First-principles data

CrVI2Br2 (C2/c) by r2SCAN+U+rVV10 -> largest altermagnetic splitting 0.15 eV, mean altermagnetic splitting 0.031 eV, lead of the best altermagnetic order over the best other 0.4 meV per magnetic atom
MnTiO3 (R3c, No. 161) by r2SCAN+U+rVV10 -> largest altermagnetic splitting 0.08 eV, lead of the best altermagnetic order over the best other 0.5 meV per magnetic atom